First-principles data

amorphous Ni₆₀Nb₄₀ with one Ni atom replaced by Al, unweighted average over sites | PBEsol on r2SCAN geometries (remark: the same calculation in r2SCAN missed its lab check; a learned potential made the glass; only 1 site gave a value; sites were chosen for an easy hop of the host's atom) | difference in vacancy-mediated diffusion activation energy from Ni self-diffusion, taken as barrier difference less vacancy binding energy -0.26 eV
amorphous Ni₅₀Zr₅₀ with one Ni atom replaced by Cu, unweighted average over sites | r2SCAN (remark: this method missed its lab check; a learned potential made the glass; only 1 site gave a value; sites were chosen for an easy hop of the host's atom) | difference in vacancy-mediated diffusion activation energy from Ni self-diffusion, taken as barrier difference less vacancy binding energy -0.03 eV
amorphous Zr₆₁Ni₃₉ with one Ni atom replaced by Al, unweighted average over sites | r2SCAN (remark: this method missed its lab check; a learned potential made the glass; some hops differ from the host atom's; only 2 sites gave a value; sites were chosen for an easy hop of the host's atom) | difference in vacancy-mediated diffusion activation energy from Ni self-diffusion, taken as barrier difference less vacancy binding energy 0.03 eV
amorphous Ni₅₀Zr₅₀ with one Ni atom replaced by Ir, unweighted average over sites | RPBE on r2SCAN geometries (remark: the same calculation in r2SCAN missed its lab check; a learned potential made the glass; only 2 sites gave a value; sites were chosen for an easy hop of the host's atom) | difference in vacancy-mediated diffusion activation energy from Ni self-diffusion, taken as barrier difference less vacancy binding energy -0.07 eV
Au on Ni's site in amorphous Ni50Zr50, mean over sites | r2SCAN (remark: this method missed its lab check; a learned potential made the glass; only 1 site gave a value; sites were chosen for an easy hop of the host's atom) | difference in vacancy-mediated diffusion activation energy from Ni self-diffusion, taken as barrier difference less vacancy binding energy -0.09 eV
amorphous Ni₆₀Nb₄₀ with one Ni atom replaced by Cu, unweighted average over sites | RPBE on r2SCAN geometries (remark: the same calculation in r2SCAN missed its lab check; a learned potential made the glass; only 2 sites gave a value; sites were chosen for an easy hop of the host's atom) | difference in vacancy-mediated diffusion activation energy from Ni self-diffusion, taken as barrier difference less vacancy binding energy -0.14 eV
amorphous Ni₅₀Zr₅₀ with one Ni atom replaced by Rh, unweighted average over sites | RPBE on r2SCAN geometries (remark: the same calculation in r2SCAN missed its lab check; a learned potential made the glass; only 1 site gave a value; sites were chosen for an easy hop of the host's atom) | difference in vacancy-mediated diffusion activation energy from Ni self-diffusion, taken as barrier difference less vacancy binding energy -0.01 eV